Simulation summary

1. C10H8N2S2 (P21/c), at 1 GPa: LC-ωPBE calculated minimum direct energy gap 8.716 eV
2. Rb2KNaCu2P2 (Pm): DFT-PBEsol hole effective mass (harmonic mean over directions) 1.755 m₀